ScIn2Se4 [R-3m] by PET-OMAD-S (machine-learned potential) (remark: doubtful: it includes the strain energy of another functional's geometry) -> heat of formation -0.9 eV per atom
MgZn2Cl6 [C2/m] by GW (G₀W₀@PBE) -> calculated direct band gap 6.703 eV
MgZrPd2 [Cmmm], biaxially strained by +4.5% in the (100) plane by r2SCAN (remark: doubtful) -> volume per atom 18 A^3/atom
Cd3HgTe4 [Fmm2], +1.5% uniaxial strain along [110], other dimensions held by HSE06 -> calculated direct band gap 1.008 eV, direction-averaged hole mass mh (harmonic mean) 0.184 m0 [experiment: Cd0.75Hg0.25Te (alloy, F-43m): optical gap = 1.03 eV (film, electrodeposited, annealed at 300 C, optical absorption)]